At the HSEsol level, a neutral Te_Sb center in ScGe2SbTe5 (space group P3m1) (36-atom cell) (remark: doubtful) shows a total magnetic moment per cell of 0.500 Bohr magnetons and a maximum local spin moment of 0.110 Bohr magnetons.
At the PBE level, a neutral v_Mg center in magnesium aluminium oxide spinel (28-atom cell) shows a total magnetic moment per cell of 2 Bohr magnetons and a maximum local spin moment of 0.381 Bohr magnetons.